{"formula": "O interstitial near the amorphous ZrO2/amorphous Al2O3 interface", "case": "host a-Al2O3, depth from interface 2: 5.1 Å, bonded neighbors: 2 O at q = +2, 3 Al at q = -2", "xc": "HSE06", "remark": "one site in one model; a metastable level; the defect moves or rebonds away from this site; not converged with the cell's size; this method missed its lab check; includes rebonding", "vertical trap level ET − EV(a-ZrO2) for charge -1 → -2 [eV]": 4.10, "relaxation energy after the vertical transition from charge -1 to -2 [eV]": 2.46, "1D configuration coordinate offset ΔQ, charge states -1/-2 [amu^½ Å]": 10.4}